DFT results

- MgPtSi (Pnma): r²SCAN percentage lattice strain Δa/a at 1% volume dilatation 0.50, Δb/b (%) per 1% ΔV/V 0.35, percentage change in lattice constant c for a volume change of 1% 0.15
- Ru3IrO8 (Immm): r²SCAN percentage lattice strain Δa/a at 1% volume dilatation 0.19, Δb/b (%) per 1% ΔV/V 0.42, percentage change in lattice constant c for a volume change of 1% 0.40
- Sc4TiN5 (I4/mmm): r²SCAN percentage lattice strain Δa/a at 1% volume dilatation 0.33, percentage change in lattice constant c for a volume change of 1% 0.34
- hexagonal close-packed aluminum: r²SCAN percentage lattice strain Δa/a at 1% volume dilatation 0.33, percentage change in lattice constant c for a volume change of 1% 0.34
- Zn2GaPN4 (I-4): r²SCAN percentage lattice strain Δa/a at 1% volume dilatation 0.34, percentage change in lattice constant c for a volume change of 1% 0.32
- rhombohedral aluminium carbide: r²SCAN percentage lattice strain Δa/a at 1% volume dilatation 0.33, percentage change in lattice constant c for a volume change of 1% 0.35
- WFeB (Pnma): r²SCAN percentage lattice strain Δa/a at 1% volume dilatation 0.28, Δb/b (%) per 1% ΔV/V 0.31, percentage change in lattice constant c for a volume change of 1% 0.41
- Ge3Si (P-4m2): r²SCAN percentage lattice strain Δa/a at 1% volume dilatation 0.34, percentage change in lattice constant c for a volume change of 1% 0.33
- BaCa2MgSi2O8 (P-3): r²SCAN percentage lattice strain Δa/a at 1% volume dilatation 0.34, percentage change in lattice constant c for a volume change of 1% 0.32
- KNaPrTaO5 (P4/nmm): r²SCAN percentage lattice strain Δa/a at 1% volume dilatation 0.25, percentage change in lattice constant c for a volume change of 1% 0.49
- TaMnP (Pnma): r²SCAN percentage lattice strain Δa/a at 1% volume dilatation 0.30, Δb/b (%) per 1% ΔV/V 0.26, percentage change in lattice constant c for a volume change of 1% 0.44
- CsHoSiS4 (P2_12_12_1): r2SCAN+rVV10 percentage lattice strain Δa/a at 1% volume dilatation 0.33, Δb/b (%) per 1% ΔV/V 0.24, percentage change in lattice constant c for a volume change of 1% 0.44